DFT results

Compound  Space group  Case  Theory  Remark  Result
Ni2SeO  P4/mmm, No. 123  -  PBEsol  doubtful  magnetic moment 0.14 μB/atom
Zn2HfSnO6  R3, No. 146  +0.5% uniaxial strain along [11-20]  PBEsol  -  lattice parameter along the a axis 5.273 angstrom; c-axis lattice parameter 14.16 angstrom; ρ_calc 7.633 g cm⁻³; mean distance to the closest neighbouring atom 2.000 angstrom; minimum first-shell distance around Zn 1.979 angstrom; largest Zn–ligand distance in the first coordination shell 2.001 angstrom